DFT results

Q: What does r2SCAN give for tetragonal Nb₅Se₄ (space group I4/m)?
A: The L* value is 76, the a* value is 1, the CIE b* is 2 and the CIELAB chroma is 2.